First-principles data

r²SCAN gives pyrite-type magnesium difluoride a bulk modulus K of 120 GPa. Experimentally, MgF2 (Pa-3) has a bulk modulus of 123 GPa (PdF2 type).

PET-MAD-S 1.6 (machine-learned potential) gives Ag$_2$InZn (R3m) a bulk modulus K of 61 GPa.